Compound & Space group & Case & Method & Result \\
\hline
ordered PtGe0.5Si0.5 & Pmc2_1 & - & GGA-PBEsol & DOS near EF (about ±0.2 eV) 0.247 states/eV per atom \\
Cr2ZrTiN4 & Pmm2 & - & GGA-PBE & DOS near EF (about ±0.2 eV) 0.266 states/eV per atom; spin polarization P close to the Fermi level -47.44 %; maximum atom-resolved spin moment 2.632 μ_B \\
WNbS3Te & P3m1 & under biaxial strain of -3% in the (0001) plane, other dimensions fixed & LDA & DOS near EF (about ±0.2 eV) 0.363 states/eV per atom \\
Al5Ta3 & Pmmm & shear strain of +3% between the [010] and [001] directions & r²SCAN & DOS near EF (about ±0.2 eV) 0.447 states/eV per atom; strain energy 4.600 meV atom⁻¹; shear stress σs 3.036 GPa \\
PtW2Ge5 & P4/mmm & - & GGA-PBEsol & DOS near EF (about ±0.2 eV) 0.766 states/eV per atom \\
W6RuPt & P4/mmm & - & r²SCAN & DOS near EF (about ±0.2 eV) 0.848 states/eV per atom \\
gamma-Nb4N3 & I4/mmm & under biaxial strain of -2.4% in the (001) plane, other dimensions fixed & LDA & DOS near EF (about ±0.2 eV) 0.363 states/eV per atom; strain energy 37.88 meV atom⁻¹; average of the two in-plane principal stresses (tension taken as positive) -23.15 GPa \\
L12 AuPd3 & Pm-3m & (110) in-plane biaxial strain of -1% & r²SCAN & DOS near EF (about ±0.2 eV) 1.163 states/eV per atom; strain energy 2.401 meV atom⁻¹; average of the two in-plane principal stresses (tension taken as positive) -2.439 GPa \\
Nb2TaP3 & Immm & - & GGA-PBEsol & DOS near EF (about ±0.2 eV) 0.661 states/eV per atom \\
PdNiGe2 & Pmn21 & - & GGA-PBE & DOS near EF (about ±0.2 eV) 0.308 states/eV per atom \\
ordered PtNiGe0.5Si1.5 & Pm & - & r²SCAN & DOS near EF (about ±0.2 eV) 0.242 states/eV per atom \\
Al2MoTi & P4/mmm & - & r2SCAN+rVV10 & DOS near EF (about ±0.2 eV) 0.651 states/eV per atom \\
CoFe3 & Cmmm & - & revPBE & DOS near EF (about ±0.2 eV) 0.864 states/eV per atom; avg. Fermi velocity vF 3.273 10⁵ m/s; spin polarization P close to the Fermi level -1.28 %; maximum atom-resolved spin moment 2.411 μ_B \\
Ga2S2Se & P-3m1 & - & PBE+D3(BJ) & DOS near EF (about ±0.2 eV) 0.380 states/eV per atom \\
NbMoSe4 & P-6m2 & - & PBE+D3(BJ) & DOS near EF (about ±0.2 eV) 0.466 states/eV per atom \\
ordered Zr0.5Ti0.5N & R-3m & - & r²SCAN & DOS near EF (about ±0.2 eV) 0.380 states/eV per atom; avg. Fermi velocity vF 6.915 10⁵ m/s \\